Computed values

With r²SCAN, we obtain for a LiSr₂Ga₇(101) slab in C222, no. 21 a surface energy γ of 0.86 J/m^2.

With HSE06, we obtain for Ba₇Ti₆O₁₉ in C2/m, no. 12 a calculated minimum vertical gap between the valence and conduction bands of 3.81 eV.

With r²SCAN, we obtain for Fe₄Ag in Fmmm, no. 69 a net magnetization of 2.22 μ_B/atom.

With RPBE, we obtain for the (110) surface of B2 TiCo in Pm-3m (remark: on (110), O next to Ti, H to Co and Ti) a dissociation barrier of adsorbed H₂O (RPBE) of 0.29 eV and a RPBE energy of the H₂O dissociation transition state relative to the gas-phase molecule and clean surface of -0.307 eV.

Calculations on Ag2InBSe4 in I-4 with r2SCAN+rVV10 yield a calculated minimum vertical gap between the valence and conduction bands of 1.10 eV.

With r2SCAN+rVV10, we obtain for CaCd₂Sb₂ in P-3m1, no. 164 a calculated density of 5.94 g cm⁻³, a decomposition energy (negative if stable) of -56 meV/atom and a cohesive energy per atom of 2.67 eV per atom.

Calculations on a Ca₃NiTi₈F₄₀(011) slab in P1, no. 1 with PBEsol (remark: may be polar) yield a surface energy γ of 0.19 J/m^2.

With r²SCAN, we obtain for NbOsSi in Pnma a calculated density of 11.55 g cm⁻³, a decomposition energy (negative if stable) of -138 meV/atom, a cohesive energy per atom of 7.04 eV per atom and a DOS(E_F) of 0.64 per eV per atom.

With HSE06, we obtain for La₄MgTi₃O₁₂ in P-1, no. 2 a largest site-resolved magnetic moment of 0.64 μB, a magnetisation μ_0M of 0.00 T and a lowest energy among non-FM spin configurations, referenced to FM of -1 meV per magnetic atom.

With r²SCAN, we obtain for the (001) surface of Sb(SO4)F3 in P212121 an energy of adsorption of NH₃ (r²SCAN meta-GGA) of -1.92 eV.

Calculations on SrAlGe in P-6m2 with r2SCAN+rVV10 yield a volume per atom of 25.2 Å³ per atom.

Calculations on YMgAl in P-62m, no. 189 with r²SCAN yield a volume per atom of 23.7 Å³ per atom.

With the study of doping limits (r2SCAN, against HSE06's band edges), we obtain for Sn3SiO5 in P21 an n-type dopability limit below the conduction-band minimum (CBM) of 1.04 eV and a p-type doping limit relative to the valence band maximum of 0.54 eV.

Calculations on K₂Cu₄S₃ in C2/m, no. 12 with r²SCAN yield a modulus of rigidity of 21 GPa and an elastic modulus (E) of 55 GPa.

As measured, SrAg2GeS4 (tetragonal, I-42m) has a density of 4.688 g/cm³ (calculated from X-ray cell). Calculations on SrAg₂GeS₄ in I222, no. 23 with r²SCAN yield a calculated density of 4.63 g cm⁻³, a decomposition energy (negative if stable) of -23 meV/atom and a cohesive energy per atom of 3.79 eV per atom.

Calculations on Zr₉C₂N₄ in P-3c1, no. 165 with r²SCAN yield a net magnetization of 0.04 μ_B/atom.

Calculations on Er₆MnBi₂ in P-62m, no. 189 with r2SCAN+rVV10 (remark: 4f moments left out) yield a net magnetization of 0.11 μ_B/atom.

With r²SCAN, we obtain for ScZr3 in P63/mmc a volume per atom of 23.6 Å³ per atom.

With r²SCAN, we obtain for a neutral V_N center in Ti₂N in P4/mmm, no. 123 (μ_N at the N-rich limit) a defect formation energy of 4.02 eV.

Calculations on Hf₂TiN₃ in I4/mmm, no. 139 with r²SCAN yield an elongation of the Wulff shape of 1, a flatness of the equilibrium crystal habit of 1.25, a fraction of the Wulff shape covered by the predominant {hkl} family of 62 %, a mean specific surface energy of the Wulff polyhedron of 1.477 J/m^2, an E_f of a 5 nm nanoparticle of -1.742 eV per atom and an ECS sphericity of 0.80.

Calculations on a Th₂Tl(332) slab in I4/mcm, no. 140 with r²SCAN yield a surface energy γ of 1.09 J/m^2.

With PBEsol, we obtain for Ta₅W in C2/m, no. 12 a net magnetization of 0.00 μ_B/atom.

Calculations on the (100) surface of ZnBeO2 in Pna21 with band alignment in G0W0 (on r2SCAN's bands) (remark: about 0.5 eV more on a face of like energy) yield a G0W0 ionization potential of 8.34 eV and an EA (G0W0, most stable surface) of 2.60 eV.

Calculations on GdAuIn in P-62m, no. 189 with r²SCAN yield a calculated density of 11.15 g cm⁻³, a decomposition energy (negative if stable) of -65 meV/atom, a cohesive energy per atom of 4.10 eV per atom and a DOS(E_F) of 0.37 per eV per atom.